DFT results

Within HSEsol+SOC, Ir₈Ni [I4/mmm] is found to have a calculated energy band gap of 0.0 eV.
Within HSEsol, Cu₄AlGa [Pmmm] is found to have a calculated energy band gap of 0.0 eV.
Ba2Zn2Ge [C2/c] was studied in HSE06, where its calculated energy band gap equals 0.0 eV.
Within LDA, Na₂CoS₂ [Ibam] is found to have a calculated energy band gap of 0.0 eV.
C2H2N6O4 [P21/c] (at 2 GPa) was studied in LDA, where its calculated energy band gap equals 2.9 eV.
Mg₃CdZn₂Se₆ [Cm] was studied in HSE06, where its calculated energy band gap equals 2.7 eV.
Within MS-PBEl, LiMn₃C [Pm3̄m] is found to have a calculated energy band gap of 0.0 eV.
CaCd [Fd3̄m] was studied in TPSS, where its calculated energy band gap equals 0.0 eV.